| Compound | Space group | Method | Result |
|---|---|---|---|
| ordered W0.5Mo0.5SeS | P-6m2 | r2SCAN+rVV10 | nearest-neighbour bond length d(Mo–S) 2.42 Å; nearest-neighbour bond length d(W–Se) 2.52 Å |
| Sc4GeBiTe2 | P2/m | r2SCAN+rVV10 | nearest-neighbour bond length d(Sc–Ge) 2.73 Å; nearest-neighbour bond length d(Sc–Bi) 2.90 Å; nearest-neighbour bond length d(Sc–Te) 2.92 Å |